Simulation summary

Q: What does DD-PBE0 on HSE06 geometries give for Al on Zr's site next to Ge on Zr's site in monoclinic ZrO2 (P21/c) (charge 0, spin 1/2, about C1 symmetry, nucleus: Zr with 7 O at 2.03 to 2.29 Å, 2.21 Å from the atom with the most spin) (remark: a lower, rearranged state exists; the isotropic part lacks core polarization)?
A: The axial ⁹¹Zr hyperfine coupling b (A∥ = a + 2b) is -0.95 MHz.